Simulation summary

HfCl4 adsorbed on amorphous SiO2 with 4.1 F per nm², molecular adsorbate, areal density 0.69 nm⁻² | RPA+rSE@PBEsol//r2SCAN+rVV10 (remark: not checked against measurements; one small patch, and a learned potential made the glass; the surface is metastable, as it has a lower form) | E_slab+ads − E_slab − E_ads,free: -0.58 eV
reaction NO* → N* + O* on Mo/Si-terminated tetragonal MoSi2(110) | rev-vdW-DF2 (remark: not checked against measurements) | reaction energy E_rxn, non-interacting separate adsorbates: -2.56 eV
bare Si(001)-2×1 surface, reaction GeH4(g) → GeH3* + H* (dissociative adsorption) at neighbouring atoms of two dimers in one row (bare Si and bare Si), slab model with a 2.36 nm² lateral cell | HSE06-D3(BJ)//r2SCAN+rVV10 (remark: not checked against measurements; other bonds change too; the product isn't quite the equation's) | product energy referenced to the separated reactants: -1.85 eV
the gas-phase ion-pair formation e⁻ + SiMe3I → SiMe3⁺ + I⁻ + e⁻ | PBE0-D3(BJ)//ωB97X-D3(BJ) (remark: not checked against measurements) | thermochemical threshold E_th(0 K): 6.76 eV
Co(CO)3(NO) adsorbed on (100)-oriented, Co/Si-terminated CoSi after prior adsorption of 6.8 Cl atoms per nm², slab area 1.17 × 10⁻¹⁴ cm² per cell | r2SCAN+rVV10//rev-vdW-DF2 (remark: the same calculation in rev-vdW-DF2 missed its lab check on clean surfaces; the surface itself rearranges; a bond is so stretched that an adsorbate may be little more than its pieces; the layer rearranges into a higher form than its reference, and a lower one may exist; a pose with a barely broken bond is lower; an adsorbed state may be short-lived; it may split as it lands; the slab's lower magnetic state isn't used) | change in adsorption energy relative to the clean surface (positive = weaker binding): 0.29 eV
zinc blende Al0.75Sc0.25N with La on 2.08% of the cation sites, stress-free, one quasi-random Al35Sc12LaN48 cell | PBEsol (remark: the same calculation in HSE06 missed its lab check) | computed band gap (counting any defect levels): 2.4 eV
contact between two silicon-terminated (111) faces of fluorite-phase CoSi2 with 27.8 oxygen atoms per square nanometer in between, from bottom to top, no twist between close-packed directions, aligned leads | r2SCAN (remark: this method missed its lab check; an idealized interface; the parted faces rebuild; a lower structure may exist) | work of separation W_sep at the weakest plane: 1.04 J/m^2
the reaction Me-amd* + CH3OH* → HMe-amd* + CH3O* on Ir(111), HMe-amd: N,N'-dimethylacetamidine, Me-amd: N,N'-dimethylacetamidinate | harmonic transition-state theory on r2SCAN+rVV10//rev-vdW-DF2 (remark: the same calculation in rev-vdW-DF2 missed its lab check on barriers) | log10 of the forward rate constant in site⁻¹ s⁻¹ at 200 °C and unit coverages: 8.4 | log10 of the forward rate constant in site⁻¹ s⁻¹ at 300 °C and unit coverages: 8.9 | log10 of the forward rate constant in site⁻¹ s⁻¹ at 400 °C and unit coverages: 9.3
MgF2(110), top Mg atom (originally bonded to 5 F) carrying 2 H (the surface has 2 F fewer), periodic surface cell, 1.58 nm² in area | r2SCAN+rVV10 | QTAIM charge of the Mg atom: 1.76 e | total Bader charge on the ligands: -1.63 e | outward movement of the Mg atom: 0.01 Å | shortest Mg–surface bond length: 1.92 Å | number of bonds anchoring the magnesium atom to the surface that remain: 3
formation of GaF2 and SiH3F from GaF3 and SiH3 via gas-phase abstraction | PW6B95-D3(BJ)//ωB97X-D3(BJ) | enthalpy of reaction at 298 K: -121.1 kJ mol⁻¹
IrCl3 + HCl → IrHCl4 (gas phase, oxidative addition) | r2SCAN-D4//ωB97X-D3(BJ) (remark: the same calculation in ωB97M-V missed its lab check on transition metals' reaction enthalpies; strong spin-orbit coupling is left out) | enthalpy of reaction at 298 K: -70.0 kJ mol⁻¹
hydroxylated bixbyite In2O3(111), with 3.4 bridging OH per nm², after replacing 0.6 OH per nm² by Cl, reaction OH(surface) + HCl(g) → Cl(surface) + H2O(g), periodic surface cell, 1.78 nm² in area | rev-vdW-DF2//r2SCAN+rVV10 (remark: not checked against measurements) | mean ΔE_rxn from zero up to this coverage: -0.95 eV
amorphous In-Ga-Zn oxide (In:Ga:Zn = 5:1:3), Zn atom (bonded to 4 O; 3.58 Å from the defect) at an O vacancy (charge +2; the missing O was bonded to 1 In, 1 Ga and 2 Zn; nearest metals Zn at 2.0 Å, Zn at 2.3 Å, In at 2.6 Å, Ga at 2.9 Å and Ga at 3.2 Å) | LAK on r2SCAN geometries (remark: such values missed their lab check; a learned potential made the glass; includes a lasting rearrangement of the glass) | ⁶⁷Zn quadrupole coupling C_Q (eQV_zz/h): 16.9 MHz
splitting of chemisorbed or physisorbed CH2CCHCCH into CH2CCHC* + CH* on aluminum-terminated θ-CuAl2(001) | rev-vdW-DF2 (remark: this method missed its lab check) | activation energy (E_a) relative to the adsorbed reactant state: 1.11 eV | apparent activation energy relative to the gas-phase reactant: -2.32 eV
amorphous Al2O3 with 7.2 OH per nm², reaction AlMe3 → AlMe2* + Me* (AlMe3 = trimethylaluminium), 1.11 nm² cell | r2SCAN+rVV10 (remark: this method missed its lab check on barriers; one patch of a glass that a learned potential made; other bonds change too; the slab has a lower form) | ΔE‡ relative to the separated reactants: -1.30 eV
the reactant complex of the gas-phase reaction Al(CH3)3 + Si(NH2)4 → Al(CH3)2(NH2) + Si(CH3)(NH2)3, singlet; second reactant: a molecular model of an amino group; surface modeled: silicon nitride | r2SCAN-D4//ωB97X-D3(BJ) (remark: not checked against measurements) | H − H(separated reactants) at 298 K: -108.0 kJ mol⁻¹
electron-attachment-induced fragmentation of vapor-phase SnHBr3 into SnBr3⁻ and neutral H | ωB97M-V//ωB97X-D3(BJ) (remark: not checked against measurements) | thermochemical threshold E_th(0 K): -1.19 eV
gas-phase reaction RuCp(dmpd) → Ru(dmpd) + Cp, dmpd: 2,4-dimethylpentadienyl | CCSD(T)//PBE0-D3(BJ) (remark: not checked against measurements) | BDE_298: 554.1 kJ mol⁻¹
H interstitial in an amorphous Ga-Zn mixed oxide (Ga:Zn = 1:2 by moles of metal), site-averaged | HSE06 (relaxed in HSE06) (remark: a learned potential made the glass; not checked against measurements; leaves out levels buried in the valence band, so may be too shallow; some of its traps are shallow in r2SCAN, and may ionise in a larger cell) | filled Kohn-Sham defect level relative to the conduction band minimum (charge -1, as a hydroxyl beside two trapped electrons): -1.21 eV
gaseous AlH2(OSiH3), name: dihydrido(siloxo)aluminium | binary-encounter-Bethe (BEB) theory on Hartree-Fock orbitals with an ωB97M-V threshold (remark: not checked against measurements) | maximum total electron-impact ionization cross section: 8.92 Å² | peak position of the electron-impact ionization cross section: 68 eV
[Hg(OH)3]- in aqueous media, T-shaped, singlet | ωB97M-V/SMD//B3LYP-D4 with no outer waters | partial charge on Hg from IAO population analysis: 1.33 e | mean IAO charge of the hydroxo ligands: -0.78 e | IAO charge on the most positive H: 0.388 e
β-Si3N4 (P63/m), Br on N's site, on the 2c site with 3 Si neighbours at a mean 1.73 Å | r2SCAN with HSE06 band edges (remark: a further charge may be stable) | most positive stable charge: 2 e | q_min (lowest stable charge state): 0.00 e
[Au(SO4)(H2O)]- in aqueous media, linear, singlet, ligand bound by 1 sulfuryl O; ligand, in any protonation state: sulfate | ωB97M-V/SMD//B3LYP-D4 with no outer waters | E(HOMO): -9.464 eV | ε_LUMO (orbital may be diffuse): 0.613 eV | implicit solvation energy: -433.1 kJ mol⁻¹ | electric dipole moment with respect to the center of mass: 25.00 D
fluorite PtAl2(110) with one adsorbed F atom per cell, 148 Å² surface cell | r2SCAN + Boltzmann transport (remark: this method missed its lab check on pure metals) | complement of the specularity parameter, 1 - p (0 for specular scattering): 0.459 | dρ/d(1/t) per surface in the thick-film limit, averaged over transport directions: 6.67 μΩ cm nm | (ρ − ρ_bulk)·d per surface of a thick film, current parallel to [1-10]: 5.71 μΩ cm nm | (ρ − ρ_bulk)·d per surface of a thick film, current parallel to [001]: 7.63 μΩ cm nm | σ_diff per defect: 14.0 Å² | increase in ρt over the clean surface, normalized to 1 defect per nm²: 2.04 μΩ cm nm
H interstitial in an amorphous Ga-Zn mixed oxide (Ga:Zn = 2:1 by moles of metal), realization no. 3 of the 168-atom cell | r2SCAN (remark: a learned potential made the glass; the activation energy is too high, to judge by measurements) | long-range E_m from the lowest-energy site in the +1 charge state: 1.37 eV
breakup of the free negative ion TiF4(NH3)⁻ into TiF3(NH3) and F⁻ fragments | ωB97M-V//ωB97X-D3(BJ) (remark: not checked against measurements) | dissociation energy D_0: 3.20 eV
hydroxylated β-Ga2O3(010), with 5.8 terminal OH and 5.8 bridging OH per nm², reaction O-H* + O-Sn(NMe2)3* → (O)2Sn(NMe2)2* + HNMe2 (later ligand exchange; following O-H* + Sn(NMe2)4 → O-Sn(NMe2)3* + HNMe2; the grafted Sn is bonded to one O and one OH of the surface), 1.37 nm² cell | transition-state theory on HSE06-D3(BJ)//r2SCAN+rVV10 (remark: r2SCAN+rVV10 missed its lab check on barriers; a higher saddle may lie on the way; the products lie above the transition state) | log10 of the rate constant in s⁻¹ from the start of the path at 100 °C: 10.1 | log10 of the rate constant in s⁻¹ from the start of the path at 200 °C: 10.6 | log10 of the rate constant in s⁻¹ from the start of the path at 300 °C: 10.9 | log10 of the rate constant in s⁻¹ from the start of the path at 400 °C: 11.1
(2×2)-O/Ru(0001) with 1/4 ML of O at hcp sites, reaction Ru(EtCp)2 → Ru(EtCp)* + EtCp* (Ru(EtCp)2 = bis(ethylcyclopentadienyl)ruthenium), 1.01 nm² of surface per supercell | optB88-vdW//r2SCAN+rVV10 (remark: not checked against measurements) | reaction energy to the adsorbed products relative to the separated reactants (annealed surface): -1.08 eV
a-In-Ga-O (cation ratio In:Ga = 1:1), O atom (bonded to 1 In and 2 Ga; 3.59 Å from the defect) at interstitial H (charge -1; as a hydroxyl; nearest metals Ga at 2.4 Å, In at 2.6 Å, Ga at 2.9 Å, Ga at 3.0 Å and Ga at 3.1 Å) | r2SCAN (remark: such values missed their lab check; a learned potential made the glass; metals trap two of the electrons, and in HSE06 such forms are almost never as stable as charge +1; includes a lasting rearrangement of the glass) | ¹⁷O QCC (C_Q): 3.68 MHz | asymmetry parameter η of the electric field gradient tensor: 0.58
amorphous mixed oxide of indium, gallium and zinc in the atomic proportions 3:1:1, O atom (of those within 4 Å) whose 1s level changes most at an O vacancy holding one H (charge +1) | HSE06 ΔSCF on r2SCAN geometries (remark: not checked against measurements; a learned potential made the glass; some sites include a lasting rearrangement of the glass) | 1σ width of the O 1s core-level shift (CLS) distribution for 12 sites: 0.43 eV
gas-phase DEA channel HCOOH + e⁻ → HCO + OH⁻, parent molecule: formic acid | B2GP-PLYP-D3(BJ)//ωB97X-D3(BJ) (remark: not checked against measurements) | thermochemical threshold E_th(0 K): 2.82 eV
HCl* + O* → OH* + Cl* on the mixed aluminum–cobalt-terminated (110) surface of CoAl | r2SCAN+rVV10//rev-vdW-DF2 (remark: not checked against measurements; the slab's lower magnetic state isn't used) | reaction energy E_rxn, non-interacting separate adsorbates: -1.71 eV